1. amorphous In-Zn-O with In:Zn = 1:2, Zn atom (neighbours O at 1.99, 2.00, 2.04, 2.10 and 2.29 Å; nearest metal Zn at 2.57 Å), melt-quench model no. 6, without defects: LAK ΔSCF on r²SCAN geometries (remark: not checked against measurements; a learned potential made the glass) core-level Zn 2p binding-energy shift (relative to its element's mean in the defect-free film) 0.00 eV
2. amorphous Ga-Zn-O with Ga:Zn = 1:5, Zn atom (with a share of the trapped electrons; neighbours O at 1.87 Å; nearest metal Zn at 2.45 Å; 3.75 Å from the defect) at an O vacancy holding one H (charge -1; as H on metal; the missing O was bonded to 2 Ga and 1 Zn; nearest metals Ga at 1.6 Å, Zn at 2.0 Å, Ga at 2.9 Å, Zn at 3.0 Å and Zn at 3.3 Å): LAK ΔSCF on r²SCAN geometries (remark: not checked against measurements; a learned potential made the glass; metals trap two of the electrons, and in HSE06 such forms are almost never as stable as charge +1; without the cell's charged background, about 0.2 eV higher per unit of positive charge) core-level Zn 2p binding-energy shift (relative to its element's mean in the defect-free film) 0.29 eV
3. amorphous In-Zn-O with In:Zn = 1:5, Zn atom (with a share of the trapped electrons; neighbours O at 1.93, 1.98 and 2.07 Å; nearest metal Zn at 2.43 Å; 1.5 Å from the defect) at an O vacancy (charge 0; the missing O was bonded to 1 In and 3 Zn; nearest metals Zn at 1.3 Å, Zn at 1.5 Å, Zn at 2.1 Å, In at 2.6 Å and In at 3.4 Å): r²SCAN ΔSCF (remark: not checked against measurements; a learned potential made the glass; includes a lasting rearrangement of the glass) core-level Zn 2p binding-energy shift (relative to its element's mean in the defect-free film) -0.23 eV